Computed values

| Compound | Space group | System | Theory | Calculated min. direct gap [eV] |
|---|---|---|---|---|
| niobium oxytrichloride | P4_2/mnm, #136 | biaxially strained by -3.6% in the (001) plane, cell otherwise fixed | PBE0 | 4.459 |